First-principles data

binary-encounter-Bethe (BEB) theory on Hartree-Fock orbitals with an ωB97M-V threshold gives gaseous Si(CH2SiMe3)Cl3 (name: trichloro(trimethylsilylmethyl)silane) (remark: not checked against measurements) a maximum total ionisation cross section by electron impact of 25.4 Å² and an electron energy E_max at peak ionization cross section of 72 eV.